Calculated properties

* Ta₄TiVN₆ in P6̄, #174: DFT-PBEsol bulk modulus 308 GPa
* LiZrRuP in F4̄3m, #216: DFT-PBEsol (remark: without LO-TO splitting) top optical phonon 418 cm⁻¹